Simulation summary

C14H12O3N4 (space group P21), gap: HSE06, wavelength: 589, thickness: 500 by r2SCAN+D4 => calculated Kane parameter E$_{p}$ for the transition across the lowest direct bandgap 0.19 eV